DD-RSH-CAM predicts that a vanadium-for-aluminum substitution in wurtzite aluminium nitride in #186 has a distance from the V atom to its nearest neighbour, N (charge +2) of 1.80 Å, a displacement of the V atom from the lattice site (charge +2) of 0.01 Å, a distance from the V atom to its nearest neighbour, N (charge +1) of 1.86 Å, a displacement of the V atom from the lattice site (charge +1) of 0.05 Å, a distance from the V atom to its nearest neighbour, N (charge 0) of 1.96 Å and a displacement of the V atom from the lattice site (charge 0) of 0.05 Å.